{"compound": "Ba2Sn", "space_group": "Pnma", "system": "(011) surface", "method": "r2SCAN+rVV10", "surface energy per unit area [J m-2]": 0.6}